First-principles data

Within HSE06, Zn5S3Te2 (space group C2, No. 5) (uniaxially strained by +3% along [010]) is found to have a computed minimum direct band gap of 2.383 eV, an energy relative to the unstrained structure of 3.448 meV atom⁻¹ and a uniaxial stress σ (positive in tension) of 1.637 GPa.